Relaxed structures from a DFT study of the etch step (*Si)2(*SiH)Si• + SF4(g) → (*Si)2(*SiH)SiF + SF3(g) (the dangling bond taking F from SF4) on Si(100)-(2×1), with one H on each dimer atom

They can include metastable forms, forms that only their symmetry keeps from distorting, and reference structures, such as a clean host or a free molecule. Many lattices were held, and may come from another functional. Learned potentials proposed many of the starting structures, and made any amorphous part.

A slab (4 F, 23 H, 1 S and 56 Si atoms, net moment 1 μB), relaxed in r2SCAN+rVV10 with the first 32 atoms held:
84
Lattice="10.8715 0 0 0 10.8715 0 0 0 27.5" pbc="T T F"
H 0.806 0.806 6.005
H 6.239 0.804 6
H 1.912 1.912 6.005
H 7.35 1.914 6
H 3.524 3.524 6.005
H 8.957 3.522 6
H 4.63 4.63 6.005
H 10.068 4.632 6
H 0.804 6.239 6
H 6.242 6.242 6.005
H 7.348 7.348 6.005
H 1.914 7.35 6
H 3.522 8.957 6
H 8.959 8.959 6.005
H 4.632 10.068 6
H 10.066 10.066 6.005
Si 0 0 6.928
Si 5.436 0 6.928
Si 2.718 2.718 6.928
Si 8.154 2.718 6.928
Si 0 5.436 6.928
Si 5.436 5.436 6.928
Si 2.718 8.154 6.928
Si 8.154 8.154 6.928
Si 4.077 1.359 8.287
Si 9.513 1.359 8.287
Si 1.359 4.077 8.287
Si 6.795 4.077 8.287
Si 4.077 6.795 8.287
Si 9.513 6.795 8.287
Si 1.359 9.513 8.287
Si 6.795 9.513 8.287
Si 8.132 0.022 9.644
Si 5.461 2.692 9.642
Si 10.849 2.741 9.642
Si 8.177 5.412 9.639
Si 2.694 5.459 9.642
Si 0.022 8.132 9.641
Si 5.411 8.177 9.642
Si 2.741 10.85 9.639
Si 1.356 1.354 10.914
Si 4.078 4.075 10.911
Si 6.8 6.799 10.911
Si 9.514 9.513 10.918
Si 6.796 1.358 11.084
Si 9.51 4.077 11.078
Si 1.359 6.797 11.08
Si 4.075 9.516 11.078
Si 2.725 2.709 12.225
Si 5.445 5.429 12.222
Si 8.155 8.154 12.231
Si 0.005 10.867 12.236
Si 8.161 2.714 12.483
Si 10.859 5.447 12.474
Si 2.707 8.169 12.477
Si 5.438 10.866 12.482
Si 9.596 1.281 13.724
Si 3.997 1.422 13.724
Si 1.405 3.985 13.697
Si 6.729 4.155 13.721
Si 4.172 6.755 13.69
Si 9.433 6.877 13.73
Si 6.873 9.433 13.723
Si 1.278 9.589 13.742
Si 3.265 4.901 14.778
Si 4.951 3.201 14.932
Si 7.646 5.943 14.949
Si 8.659 10.366 14.941
Si 2.213 0.504 14.96
Si 0.509 2.205 14.957
Si 5.946 7.648 14.952
Si 10.359 8.662 14.958
H 0.12 2.606 16.338
H 8.023 5.559 16.34
H 5.547 8.028 16.335
H 8.274 10.751 16.33
H 2.598 0.132 16.351
H 5.269 2.888 16.353
H 10.712 8.289 16.355
F 2.437 7.226 16.457
S 2.442 5.6 16.929
F 2.493 4.02 17.479
F 3.916 5.817 17.501
F 1.817 6.053 18.369

A slab (4 F, 23 H, 1 S and 56 Si atoms, net moment 1 μB), relaxed in r2SCAN+rVV10 with the first 32 atoms held:
84
Lattice="10.8715 0 0 0 10.8715 0 0 0 27.5" pbc="T T F"
H 0.806 0.806 6.005
H 6.239 0.804 6
H 1.912 1.912 6.005
H 7.35 1.914 6
H 3.524 3.524 6.005
H 8.957 3.522 6
H 4.63 4.63 6.005
H 10.068 4.632 6
H 0.804 6.239 6
H 6.242 6.242 6.005
H 7.348 7.348 6.005
H 1.914 7.35 6
H 3.522 8.957 6
H 8.959 8.959 6.005
H 4.632 10.068 6
H 10.066 10.066 6.005
Si 0 0 6.928
Si 5.436 0 6.928
Si 2.718 2.718 6.928
Si 8.154 2.718 6.928
Si 0 5.436 6.928
Si 5.436 5.436 6.928
Si 2.718 8.154 6.928
Si 8.154 8.154 6.928
Si 4.077 1.359 8.287
Si 9.513 1.359 8.287
Si 1.359 4.077 8.287
Si 6.795 4.077 8.287
Si 4.077 6.795 8.287
Si 9.513 6.795 8.287
Si 1.359 9.513 8.287
Si 6.795 9.513 8.287
Si 8.133 0.021 9.639
Si 5.458 2.694 9.64
Si 10.851 2.748 9.641
Si 8.182 5.415 9.642
Si 2.69 5.459 9.645
Si 0.024 8.125 9.645
Si 5.411 8.174 9.639
Si 2.739 10.851 9.643
Si 1.359 1.37 10.92
Si 4.075 4.078 10.914
Si 6.798 6.794 10.915
Si 9.514 9.51 10.915
Si 6.801 1.361 11.074
Si 9.532 4.095 11.085
Si 1.353 6.787 11.093
Si 4.059 9.494 11.074
Si 2.727 2.719 12.24
Si 5.44 5.431 12.225
Si 8.153 8.155 12.231
Si 0.004 10.87 12.223
Si 5.43 10.853 12.443
Si 8.176 2.73 12.459
Si 0.007 5.441 12.53
Si 2.702 8.139 12.497
Si 9.595 1.296 13.696
Si 4.013 1.399 13.693
Si 6.746 4.15 13.694
Si 4.149 6.702 13.72
Si 6.849 9.438 13.699
Si 1.264 9.581 13.724
Si 1.453 3.989 13.79
Si 9.422 6.893 13.776
Si 2.231 0.476 14.93
Si 5.01 3.144 14.899
Si 3.342 4.854 14.945
Si 5.92 7.655 14.932
Si 8.603 10.423 14.909
Si 0.523 2.159 14.953
Si 7.609 5.951 14.95
Si 10.305 8.75 14.964
F 1.526 6.894 15.419
S 0.356 5.779 16.223
H 2.622 0.098 16.318
H 5.389 2.775 16.293
H 5.539 8.043 16.319
H 8.211 10.833 16.289
H 0.144 2.483 16.354
H 7.939 5.574 16.35
H 10.608 8.504 16.398
F 3.156 5.115 16.527
F 10.212 4.773 17.102
F 0.884 6.379 17.585

A slab (4 F, 23 H, 1 S and 56 Si atoms, net moment 1 μB), relaxed in r2SCAN+rVV10 with the first 32 atoms held:
84
Lattice="10.8715 0 0 0 10.8715 0 0 0 27.5" pbc="T T F"
H 0.806 0.806 6.005
H 6.239 0.804 6
H 1.912 1.912 6.005
H 7.35 1.914 6
H 3.524 3.524 6.005
H 8.957 3.522 6
H 4.63 4.63 6.005
H 10.068 4.632 6
H 0.804 6.239 6
H 6.242 6.242 6.005
H 7.348 7.348 6.005
H 1.914 7.35 6
H 3.522 8.957 6
H 8.959 8.959 6.005
H 4.632 10.068 6
H 10.066 10.066 6.005
Si 0 0 6.928
Si 5.436 0 6.928
Si 2.718 2.718 6.928
Si 8.154 2.718 6.928
Si 0 5.436 6.928
Si 5.436 5.436 6.928
Si 2.718 8.154 6.928
Si 8.154 8.154 6.928
Si 4.077 1.359 8.287
Si 9.513 1.359 8.287
Si 1.359 4.077 8.287
Si 6.795 4.077 8.287
Si 4.077 6.795 8.287
Si 9.513 6.795 8.287
Si 1.359 9.513 8.287
Si 6.795 9.513 8.287
Si 8.131 0.022 9.644
Si 5.461 2.692 9.641
Si 10.848 2.742 9.643
Si 8.176 5.413 9.638
Si 2.694 5.46 9.642
Si 0.022 8.131 9.642
Si 5.412 8.178 9.643
Si 2.742 10.849 9.638
Si 1.355 1.351 10.911
Si 4.079 4.075 10.91
Si 6.801 6.798 10.911
Si 9.513 9.512 10.918
Si 6.795 1.358 11.084
Si 9.507 4.077 11.079
Si 1.359 6.797 11.08
Si 4.075 9.517 11.08
Si 2.726 2.706 12.219
Si 5.445 5.43 12.22
Si 8.156 8.152 12.234
Si 0.004 10.866 12.234
Si 8.157 2.716 12.484
Si 10.858 5.447 12.474
Si 2.707 8.168 12.478
Si 5.436 10.869 12.486
Si 9.593 1.28 13.72
Si 3.995 1.428 13.728
Si 1.397 3.976 13.684
Si 6.725 4.156 13.723
Si 4.171 6.751 13.688
Si 9.437 6.878 13.735
Si 6.872 9.434 13.724
Si 1.279 9.59 13.74
Si 3.241 4.91 14.776
Si 4.937 3.218 14.938
Si 7.65 5.941 14.949
Si 5.948 7.644 14.948
Si 8.659 10.366 14.94
Si 2.209 0.506 14.959
Si 0.504 2.205 14.953
Si 10.361 8.665 14.961
H 2.594 0.133 16.349
H 0.115 2.612 16.331
H 8.023 5.559 16.341
H 5.548 8.018 16.334
H 8.274 10.753 16.329
H 5.262 2.898 16.357
H 10.717 8.303 16.359
F 0.982 5.639 16.53
F 2.537 7.304 16.471
S 2.521 5.689 16.98
F 2.368 4.107 17.503
F 2.058 6.199 18.463

A slab (4 F, 23 H, 1 S and 56 Si atoms, net moment 1 μB), relaxed in r2SCAN+rVV10 with the first 32 atoms held:
84
Lattice="10.8715 0 0 0 10.8715 0 0 0 27.5" pbc="T T F"
H 0.806 0.806 6.005
H 6.239 0.804 6
H 1.912 1.912 6.005
H 7.35 1.914 6
H 3.524 3.524 6.005
H 8.957 3.522 6
H 4.63 4.63 6.005
H 10.068 4.632 6
H 0.804 6.239 6
H 6.242 6.242 6.005
H 7.348 7.348 6.005
H 1.914 7.35 6
H 3.522 8.957 6
H 8.959 8.959 6.005
H 4.632 10.068 6
H 10.066 10.066 6.005
Si 0 0 6.928
Si 5.436 0 6.928
Si 2.718 2.718 6.928
Si 8.154 2.718 6.928
Si 0 5.436 6.928
Si 5.436 5.436 6.928
Si 2.718 8.154 6.928
Si 8.154 8.154 6.928
Si 4.077 1.359 8.287
Si 9.513 1.359 8.287
Si 1.359 4.077 8.287
Si 6.795 4.077 8.287
Si 4.077 6.795 8.287
Si 9.513 6.795 8.287
Si 1.359 9.513 8.287
Si 6.795 9.513 8.287
Si 8.131 0.023 9.643
Si 5.46 2.693 9.642
Si 10.849 2.741 9.642
Si 8.177 5.412 9.638
Si 2.694 5.459 9.642
Si 0.022 8.132 9.641
Si 5.412 8.177 9.642
Si 2.741 10.85 9.64
Si 1.357 1.355 10.915
Si 4.077 4.076 10.913
Si 6.8 6.797 10.91
Si 9.514 9.513 10.917
Si 6.795 1.359 11.084
Si 9.509 4.076 11.078
Si 1.358 6.797 11.08
Si 4.075 9.516 11.078
Si 2.724 2.711 12.228
Si 5.443 5.431 12.223
Si 8.155 8.153 12.23
Si 0.004 10.867 12.235
Si 8.159 2.715 12.483
Si 10.859 5.445 12.475
Si 2.707 8.168 12.477
Si 5.437 10.866 12.482
Si 9.594 1.28 13.723
Si 3.997 1.422 13.725
Si 1.404 3.987 13.702
Si 6.727 4.155 13.721
Si 4.171 6.755 13.692
Si 9.432 6.876 13.73
Si 6.873 9.433 13.721
Si 1.278 9.589 13.74
Si 3.263 4.903 14.785
Si 4.948 3.202 14.935
Si 7.644 5.944 14.949
Si 8.659 10.365 14.941
Si 2.213 0.502 14.959
Si 0.508 2.203 14.956
Si 5.946 7.65 14.952
Si 10.36 8.661 14.957
H 2.596 0.128 16.35
H 0.121 2.6 16.339
H 8.02 5.56 16.34
H 5.55 8.034 16.334
H 8.273 10.748 16.33
H 5.27 2.888 16.354
H 10.717 8.288 16.354
F 2.473 7.259 16.46
S 2.481 5.64 16.962
F 2.542 4.073 17.546
F 3.98 5.854 17.467
F 1.92 6.13 18.415

A slab (4 F, 23 H, 1 S and 56 Si atoms, net moment 1 μB), relaxed in r2SCAN+rVV10 with the first 32 atoms held:
84
Lattice="10.8715 0 0 0 10.8715 0 0 0 27.5" pbc="T T F"
H 0.806 0.806 6.005
H 6.239 0.804 6
H 1.912 1.912 6.005
H 7.35 1.914 6
H 3.524 3.524 6.005
H 8.957 3.522 6
H 4.63 4.63 6.005
H 10.068 4.632 6
H 0.804 6.239 6
H 6.242 6.242 6.005
H 7.348 7.348 6.005
H 1.914 7.35 6
H 3.522 8.957 6
H 8.959 8.959 6.005
H 4.632 10.068 6
H 10.066 10.066 6.005
Si 0 0 6.928
Si 5.436 0 6.928
Si 2.718 2.718 6.928
Si 8.154 2.718 6.928
Si 0 5.436 6.928
Si 5.436 5.436 6.928
Si 2.718 8.154 6.928
Si 8.154 8.154 6.928
Si 4.077 1.359 8.287
Si 9.513 1.359 8.287
Si 1.359 4.077 8.287
Si 6.795 4.077 8.287
Si 4.077 6.795 8.287
Si 9.513 6.795 8.287
Si 1.359 9.513 8.287
Si 6.795 9.513 8.287
Si 8.131 0.022 9.644
Si 5.46 2.693 9.642
Si 10.848 2.741 9.642
Si 8.177 5.412 9.638
Si 2.694 5.459 9.642
Si 0.022 8.131 9.641
Si 5.411 8.177 9.642
Si 2.741 10.85 9.639
Si 1.355 1.354 10.914
Si 4.077 4.075 10.912
Si 6.801 6.798 10.91
Si 9.514 9.513 10.917
Si 6.795 1.358 11.084
Si 9.508 4.076 11.078
Si 1.358 6.797 11.08
Si 4.075 9.517 11.077
Si 2.724 2.709 12.225
Si 5.445 5.43 12.221
Si 8.155 8.154 12.231
Si 0.004 10.866 12.236
Si 8.158 2.715 12.484
Si 10.859 5.445 12.474
Si 2.707 8.169 12.476
Si 5.436 10.867 12.483
Si 9.594 1.28 13.722
Si 3.996 1.423 13.725
Si 1.403 3.985 13.696
Si 6.726 4.155 13.723
Si 4.173 6.755 13.686
Si 9.433 6.876 13.729
Si 6.872 9.433 13.722
Si 1.279 9.588 13.741
Si 3.261 4.907 14.778
Si 4.945 3.205 14.936
Si 7.646 5.944 14.948
Si 8.659 10.365 14.941
Si 2.212 0.503 14.959
Si 0.507 2.204 14.954
Si 5.946 7.649 14.951
Si 10.36 8.661 14.958
H 2.596 0.13 16.35
H 0.118 2.601 16.336
H 8.024 5.561 16.339
H 5.548 8.03 16.334
H 8.275 10.748 16.33
H 5.264 2.89 16.356
F 2.457 7.301 16.386
H 10.711 8.289 16.356
S 2.41 5.685 16.903
F 2.416 4.123 17.5
F 3.879 5.885 17.493
F 1.769 6.196 18.316

A slab (4 F, 23 H, 1 S and 56 Si atoms, net moment 1 μB), relaxed in r2SCAN+rVV10 with the first 32 atoms held:
84
Lattice="10.8715 0 0 0 10.8715 0 0 0 27.5" pbc="T T F"
H 0.806 0.806 6.005
H 6.239 0.804 6
H 1.912 1.912 6.005
H 7.35 1.914 6
H 3.524 3.524 6.005
H 8.957 3.522 6
H 4.63 4.63 6.005
H 10.068 4.632 6
H 0.804 6.239 6
H 6.242 6.242 6.005
H 7.348 7.348 6.005
H 1.914 7.35 6
H 3.522 8.957 6
H 8.959 8.959 6.005
H 4.632 10.068 6
H 10.066 10.066 6.005
Si 0 0 6.928
Si 5.436 0 6.928
Si 2.718 2.718 6.928
Si 8.154 2.718 6.928
Si 0 5.436 6.928
Si 5.436 5.436 6.928
Si 2.718 8.154 6.928
Si 8.154 8.154 6.928
Si 4.077 1.359 8.287
Si 9.513 1.359 8.287
Si 1.359 4.077 8.287
Si 6.795 4.077 8.287
Si 4.077 6.795 8.287
Si 9.513 6.795 8.287
Si 1.359 9.513 8.287
Si 6.795 9.513 8.287
Si 8.131 0.022 9.643
Si 5.461 2.693 9.642
Si 10.849 2.741 9.642
Si 8.177 5.412 9.639
Si 2.694 5.459 9.642
Si 0.022 8.131 9.641
Si 5.412 8.177 9.642
Si 2.741 10.85 9.639
Si 1.357 1.354 10.914
Si 4.078 4.076 10.912
Si 6.8 6.797 10.911
Si 9.514 9.512 10.917
Si 6.796 1.358 11.084
Si 9.51 4.076 11.078
Si 1.358 6.796 11.08
Si 4.076 9.516 11.077
Si 2.725 2.71 12.226
Si 5.443 5.43 12.223
Si 8.156 8.153 12.231
Si 0.004 10.867 12.235
Si 8.16 2.715 12.483
Si 10.86 5.444 12.475
Si 2.708 8.168 12.476
Si 5.438 10.865 12.482
Si 9.595 1.28 13.723
Si 3.999 1.422 13.723
Si 1.405 3.986 13.7
Si 6.729 4.155 13.72
Si 4.172 6.756 13.692
Si 9.434 6.876 13.729
Si 6.874 9.433 13.723
Si 1.28 9.589 13.738
Si 3.265 4.902 14.781
Si 4.951 3.202 14.932
Si 7.646 5.943 14.947
Si 8.661 10.365 14.941
Si 2.215 0.503 14.957
Si 0.51 2.203 14.956
Si 5.948 7.649 14.952
Si 10.362 8.661 14.956
H 2.599 0.128 16.347
H 0.124 2.598 16.339
H 8.023 5.559 16.338
H 5.553 8.03 16.336
H 8.277 10.748 16.331
H 5.27 2.889 16.352
H 10.721 8.289 16.352
F 2.505 7.238 16.497
S 2.493 5.609 16.959
F 2.535 4.025 17.502
F 3.993 5.793 17.476
F 1.934 6.067 18.424
